{"compound": "COS adsorbed on the clean Mo(110) surface", "system": "coverage 0.89 per nm², intact", "method": "vdW-DF2", "remark": "partly dissociated, with a bond stretched by over 18%; at best metastable, as a reacted form is lower in r2SCAN+rVV10", "min. d(C–Mo), adsorbate C to surface Mo [Å]": 2.14}